## A-lanthanum oxide, H interstitial (H_i), net spin 0 μB at charge +1 and 1 μB at charge 0
HSE06 results
remark: one charge is never the lowest (negative U); the host also self-traps holes; such energies were too low in their lab check
vertical emission energy for radiative hole capture at charge state 0: 3.77 eV

## low-density a-InGaZnO4 (ρ = 4.75 g/cm³), O atom (neighbours Ga at 1.78 Å (which has 4 O), Zn at 1.92 Å (4 O), Zn at 1.94 Å (3 O); 2.42 Å from the defect) at an O vacancy holding two H (charge +1; as two H on metals; the missing O was bonded to 1 In and 3 Zn; nearest metals Zn at 1.8 Å, In at 2.0 Å, Zn at 2.1 Å, Zn at 3.0 Å and Zn at 3.1 Å)
HSE06 on r2SCAN geometries results
remark: a learned potential made the glass; the structure isn't a minimum in HSE06; this form is never the stable one in HSE06
s-projected atomic spin population (PAW sphere): 0.004 electrons
atomic p spin population (PAW sphere): 0.106 electrons

## β-Si3N4 (P63/m), C on Si's site
DD-RSH-CAM results
nearest-neighbour C–N distance, charge state -2: 1.50 angstrom
off-center distance of the C dopant, charge state -2: 0.92 angstrom

## RuSi (ruthenium monosilicide) (Pm-3m, No. 221), randomly located oxygen interstitial defects (O_i), 11.8 per 100 lattice sites, atoms at rest, averaged over directions
r2SCAN + Kubo-Greenwood on PBEsol geometries results
remark: not checked against measurements; the true value may be far higher, owing to localization; many defects may have changed form on relaxing; a cell changed shape, which a film might not allow
electrical resistivity in the T → 0 limit: 399 μΩ-cm
residual electrical resistivity normalized by defect concentration: 34 μΩ cm per % of sites